## m-zirconium oxide, Ti at the Zr position adjacent to an O self-interstitial, charge -1, spin 1/2, about C1 symmetry, nucleus: O with 1 O at 2.04 Å and 3 Zr at 2.09 to 2.22 Å, 2.04 Å from the atom with the most spin
HSE06 hybrid DFT results
remark: this charge is never the stable one
oxygen-17 hyperfine interaction tensor eigenvalue closest to zero: 12.3 MHz
¹⁷O principal hyperfine coupling constant (middle by magnitude): 13.0 MHz
¹⁷O principal hyperfine coupling constant (largest in magnitude): -185 MHz
A_iso^core(¹⁷O): 57.4 MHz

## m-hafnium dioxide, C at the O position adjacent to Sc at the Hf position, charge 0, spin 1/2, on the O site with 3 Hf at a mean 2.08 Å, about C1 symmetry, nucleus: O with 4 Hf at 2.11 to 2.27 Å, 2.55 Å from the atom with the most spin
HSE06 hybrid DFT results
oxygen-17 hyperfine interaction tensor eigenvalue closest to zero: -9.27 MHz
¹⁷O principal hyperfine coupling constant (middle by magnitude): -9.37 MHz
¹⁷O principal hyperfine coupling constant (largest in magnitude): -21.9 MHz
A_iso^core(¹⁷O): 2.91 MHz